DFT results

| Formula | Symmetry | Functional | Remark | Energy of mixing from Zn4Sn3SiP8 and Cu4Sn3SiP8 in the C2 structure [meV/atom] |
|---|---|---|---|---|
| ZnCu₃Sn₃SiP₈ | C2 | WC | doubtful: it includes the strain energy of another functional's geometry | 10.92 |